First-principles data

## a single B adatom on bare TaC(100)
r²SCAN+rVV10 results
d(ad–C), shortest, most stable site: 1.47 Å
perpendicular height over the clean surface's highest atom, in the most favorable site: 1.26 Å
Bader charge at the most stable site: 0.34 e
adatom local spin magnetic moment, magnitude, by Hirshfeld analysis at the energetically most favourable site: 0.00 μ_B